Computed values

Ag in Fm-3m was studied in PBE (remark: doubtful), where its D(E) averaged from about 0.4 eV below to about 0.4 eV above EF equals 0.266 states/eV per atom. Within r2SCAN, AuCu3-type YIn3 in Pm-3m, cubic is found to have a D(E) averaged from about 0.4 eV below to about 0.4 eV above EF of 0.387 states/eV per atom. Arsenic on the sulfur site (next to 3 Nb) in NbMoSSe3 in P3m1, trigonal (1/6 substitution) was studied in PBE+D3(BJ), where its D(E) averaged from about 0.4 eV below to about 0.4 eV above EF equals 0.396 states/eV per atom. Within PBEsol, a neutral copper vacancy in AlCu in R-3m, rhombohedral (32 atoms per supercell) is found to have a D(E) averaged from about 0.4 eV below to about 0.4 eV above EF of 0.346 states/eV per atom. Within r2SCAN, lead on the gallium site (9-fold site) in Ti5Ga4 in P63/mcm, hexagonal (1/16 substitution) is found to have a D(E) averaged from about 0.4 eV below to about 0.4 eV above EF of 0.925 states/eV per atom. Within PBE, a neutral tungsten vacancy in WSiC2 in P63mc, hexagonal (32 atoms per supercell) is found to have a D(E) averaged from about 0.4 eV below to about 0.4 eV above EF of 0.356 states/eV per atom. Ni3N in P6322 was studied in LDA, where its D(E) averaged from about 0.4 eV below to about 0.4 eV above EF equals 0.718 states/eV per atom. I substituting for Se in NbWS2Se2 in P-6m2 (1 in 8) was studied in PBE+D3(BJ) (remark: doubtful), where its D(E) averaged from about 0.4 eV below to about 0.4 eV above EF equals 0.301 states/eV per atom. Within PBEsol, nickel on the copper site in Co5Cu in P-62m, hexagonal (with 16.7% nickel) is found to have a D(E) averaged from about 0.4 eV below to about 0.4 eV above EF of 0.887 states/eV per atom, a spin polarisation in the vicinity of the Fermi level of -58.65 %, a total magnetic moment per cell of 48.45 Bohr magnetons and a maximum local spin moment of 1.601 Bohr magnetons. Indium on the aluminum site (next to 8 Al and 4 Cu) in Al2Cu in P2/m, monoclinic (1/24 substitution) was studied in PBE, where its D(E) averaged from about 0.4 eV below to about 0.4 eV above EF equals 0.313 states/eV per atom. Indium on the silicon site in ScVSi2S2 in P4mm, tetragonal (1/8 substitution) was studied in PBEsol, where its D(E) averaged from about 0.4 eV below to about 0.4 eV above EF equals 0.471 states/eV per atom, its spin polarisation in the vicinity of the Fermi level equals 12.04 % and its maximum local spin moment equals 0.382 Bohr magnetons. Within r2SCAN, boron on the carbon site (site 1 of 2) in Si4C3Ge in Amm2, orthorhombic (with 8.33% boron) is found to have a D(E) averaged from about 0.4 eV below to about 0.4 eV above EF of 0.072 states/eV per atom.